substrate-free HfO$_{2}$ film with a thickness of 6 cation layers, cut parallel to the (111) plane of the polar Pca21 crystal, polar axis c, 1×2 cell, with 2 × (OH⁻ added on the positive face and H⁺ added on the negative face), doped with 2 La for Hf and 1 O vacancy per 90 Å² cell, dopants in the outermost cation layer at the polarization's negative face; one-shot HSE06 on r²SCAN+rVV10 orbitals and geometries (remark: the same calculation in r2SCAN+rVV10 missed its lab check; includes a lasting rearrangement of the host); segregation energy from the film's middle (negative if favorable): -1.803 eV per La
free-standing (101)-oriented anatase TiO$_{2}$ film (I41/amd, 6 cation layers thick), 2×1 cell, bare, doped with 1 La for Ti and 1 F for O per 39 Å² cell, dopants in the outermost cation layer; r²SCAN+rVV10 (remark: this method missed its lab check); segregation energy from the film's middle (negative if favorable): -1.793 eV per La